| crystal | symmetry | functional | shear modulus G [GPa] | modulus of elasticity [GPa] | measured |
|---|---|---|---|---|---|
| Cs2HgSnTe4 | I-42m, tetragonal | r2SCAN+rVV10 | 10 | 26 | - |
| Li5AsO | Pna21, orthorhombic | r2SCAN+rVV10 | 24 | 59 | - |
| AgBI4 | P-42c, tetragonal | DFT-r2SCAN | 4 | 11 | - |
| Mg14AlCr3O6(CO3)14 | R3, rhombohedral | DFT-r2SCAN | 71 | 177 | - |
| MnNbO3 | P-1, triclinic | r2SCAN+U | 59 | 158 | - |
| Ti18TaFeC20 | I4/m, tetragonal | DFT-r2SCAN | 194 | 467 | - |
| Mn3Si | Pm-3n, cubic | DFT-PBEsol | 113 | 294 | - |
| Hf6GaPb | Fm-3m, cubic | DFT-r2SCAN | 54.1 | 140 | - |
| YCoSi2 | R-3m, rhombohedral | DFT-r2SCAN | 68 | 175 | - |
| calcite CaCO3 | R-3c, rhombohedral | DFT-r2SCAN | 34 | 89 | shear modulus = 32 GPa (calcite, isotropic polycrystal average), Young's modulus = 88.3 GPa (polycrystal, pressed powder compact, 8 um particles, extrapolated to zero porosity, beam bending) |
| FeCrO4 | I41md | r2SCAN+U | 94 | 248 | - |
| LiScCo2Pd2Sn2 | P4mm, tetragonal | DFT-r2SCAN | 57 | 146 | - |